First-principles data

Task: estimate the r2SCAN meta-GGA result for tetragonal LaMn4Si2 (space group P4_2/mnm, no. 136) (spin polarization neglected).
Answer: theoretical density 6.85 g/cc, cohesive energy per atom 3.68 eV/atom and D(EF) 0.994 per eV per atom

Q: What does r2SCAN meta-GGA give for HfTa2B2 (space group P4/mbm)?
A: The theoretical density is 14.28 g/cc, the energy relative to competing phases is 130 meV atom⁻¹, the cohesive energy per atom is 7.51 eV/atom and the D(EF) is 0.47 per eV per atom.

Q: What does OFR2 give for A15 Mo3Os?
A: The theoretical density is 13.09 g/cc and the D(EF) is 0.94 per eV per atom.
Experimentally, Mo3Os (Pm-3n) has a density of 13.1 g/cm³ (approximate).

Q: What does r2SCAN meta-GGA give for VS (space group P63/mmc)?
A: The theoretical density is 4.40 g/cc, the energy relative to competing phases is -95 meV atom⁻¹ and the cohesive energy per atom is 5.13 eV/atom.
In experiments on it, the density is 4.89 g/cm³ (hexagonal, theoretical density).

Task: estimate the r2SCAN meta-GGA result for tetragonal CaGaN (space group P4/nmm, no. 129).
Answer: theoretical density 4.32 g/cc, energy relative to competing phases -12 meV atom⁻¹, cohesive energy per atom 4.10 eV/atom and D(EF) 0.14 per eV per atom
Experimentally, CaGaN (phase not stated) has a density of 4.29 g/cm³ (tetragonal).

Q: What does r²SCAN+rVV10 give for zinc-blende ZnS (space group F-43m)?
A: The theoretical density is 4.18 g/cc, the energy relative to competing phases is -571 meV atom⁻¹ and the cohesive energy per atom is 3.34 eV/atom.
Experimentally, ZnS (F-43m) has a density of 4.09 g/cm³ (α, cubic, 293 K) and a cohesive energy of 609 kJ/mol (zinc blende).

Task: estimate the r2SCAN meta-GGA result for orthorhombic CaCoSi2 (space group Cmcm, no. 63).
Answer: theoretical density 3.88 g/cc, energy relative to competing phases 68 meV atom⁻¹, cohesive energy per atom 4.51 eV/atom and D(EF) 0.53 per eV per atom

Q: What does r2SCAN meta-GGA give for Ni (space group Fm-3m)?
A: The theoretical density is 9.26 g/cc, the energy relative to competing phases is 0 meV atom⁻¹, the cohesive energy per atom is 4.65 eV/atom and the D(EF) is 1.18 per eV per atom.
Measurements on it find a density of 8.91 g/cm³ (300 K, bulk) and a cohesive energy of 102.8 kcal/mol (298 K).

Task: estimate the r2SCAN meta-GGA result for trigonal TiTaAlC (space group P-3m1, no. 164).
Answer: theoretical density 7.90 g/cc, energy relative to competing phases 30 meV atom⁻¹, cohesive energy per atom 6.66 eV/atom and D(EF) 0.24 per eV per atom

Task: estimate the r²SCAN+rVV10 result for hexagonal TiNb4S8 (space group P6_3/mmc, no. 194).
Answer: theoretical density 4.79 g/cc, energy relative to competing phases -23 meV atom⁻¹, cohesive energy per atom 5.81 eV/atom and D(EF) 0.20 per eV per atom

Task: estimate the r2SCAN meta-GGA result for alpha-Cr (spin polarization neglected).
Answer: theoretical density 7.63 g/cc, cohesive energy per atom 3.23 eV/atom and D(EF) 0.585 per eV per atom
Measurements on Cr (bcc, Im-3m) find a density of 7.19 g/cm³ (293 K) and a cohesive energy of 95 kcal/mol (heat of sublimation).

Q: What does r²SCAN+rVV10 give for h-YInO3?
A: The theoretical density is 6.02 g/cc, the energy relative to competing phases is 4 meV atom⁻¹ and the cohesive energy per atom is 6.02 eV/atom.

Q: What does r2SCAN meta-GGA give for tetragonal YNi4Cu8 (space group I4/mmm, no. 139)?
A: The theoretical density is 8.54 g/cc, the energy relative to competing phases is 35 meV atom⁻¹, the cohesive energy per atom is 4.24 eV/atom and the D(EF) is 0.48 per eV per atom.

Task: estimate the r²SCAN+rVV10 result for monoclinic Rh2InTe (space group P2_1/c, no. 14).
Answer: theoretical density 10.00 g/cc, energy relative to competing phases 51 meV atom⁻¹, cohesive energy per atom 4.62 eV/atom and D(EF) 0.30 per eV per atom

Q: What does GGA-PBEsol give for A15 V3Pd (space group Pm-3n)?
A: The theoretical density is 8.03 g/cc, the energy relative to competing phases is 5 meV atom⁻¹ and the D(EF) is 1.83 per eV per atom.

Q: What does r2SCAN meta-GGA give for Cs2Ba2O3 (space group R-3m)?
A: The theoretical density is 5.28 g/cc, the energy relative to competing phases is 9 meV atom⁻¹ and the cohesive energy per atom is 4.04 eV/atom.